Simulation summary

tetragonal Ba₂YTaO₆ (space group I4/m, #87) was studied in G₀W₀@r2SCAN, where its direct QP gap minus fundamental QP gap (G_0W_0 from r2SCAN) equals 0.05 eV.